r²SCAN+rVV10 run on Tl₃DyAc₂Te₆ (C2/m) (remark: 4f levels left out) finished: calculated band gap = 1.23 eV
HSE run on Na2MnSe2 (Ibam) finished: calculated band gap = 3.01 eV
HSE run on K₂Co(SeO₄)₂·6H₂O (P2₁/c) finished: calculated band gap = 4.66 eV
HSE run on K2MnF4 (I4/mmm) finished: calculated band gap = 4.85 eV
HSE run on CaMo6Se8 (R-3) finished: calculated band gap = 0.00 eV
HSE run on C₂₄H₃₀S₂Se₄ (P1̄) finished: calculated band gap = 1.69 eV
HSE run on AsTeAt (P3m1) finished: calculated band gap = 1.18 eV
r²SCAN+rVV10 run on CdNpBr6 (C2/m) finished: calculated band gap = 1.53 eV
HSE run on Na2CdSnS4 (I-4) finished: calculated band gap = 2.97 eV
HSE run on TlSnCl₃ (Cmcm) finished: calculated band gap = 2.59 eV
HSE run on NaRuO₂ (C2/m) finished: calculated band gap = 0.97 eV
HSE run on LiAc₃Ru₂O₉ (P3̄m1) finished: calculated band gap = 0.60 eV